| Compound | Case | Method | Remark | Result |
|---|---|---|---|---|
| polar o-phase (Pca21) Hf0.5Zr0.5O2 (001) film with 6 layers of metal ions and vacuum on both sides | each surface takes up 3 H2O per 26 Å² cell, polar direction c, Hf and Zr ordered in alternate layers, face polarities refer to the film as cut | r2SCAN+rVV10 | not checked against measurements; the film left that phase as it relaxed, and what it became depends on the search; some molecules are loosely bound and turn easily; sensitive to the arrangement of H; the k-mesh can miss a band edge | IP of the P+ surface 6.24 eV; ionisation energy at the polarisation's negative face 5.94 eV; electron affinity of the positive polar surface 1.33 eV; EA (negative polar face) 1.03 eV; theoretical VBM–CBM gap (counting any surface states) 4.91 eV |
| a free-standing (101) film of 6 cation layers cut from tetragonal (P42/nmc) HfO2 | indexed on a 3.6 × 3.6 × 5.2 Å cell, bare | r2SCAN+rVV10 | not checked against measurements; the k-mesh can miss a band edge | average ionization potential of the two surfaces 7.16 eV; electron affinity E_vac − EC (avg. of both sides) 2.40 eV; theoretical VBM–CBM gap (counting any surface states) 4.76 eV |
| freestanding ZrO2 membrane with (110) faces and 8 cation layers, derived from the monoclinic P21/c polymorph | biaxial strain ε = -3%, bare surfaces | HSE06 on r2SCAN+rVV10 geometries | this method missed its lab check; the k-mesh can miss a band edge | ionisation energy from the bulk band edge (mean of both faces) 6.99 eV |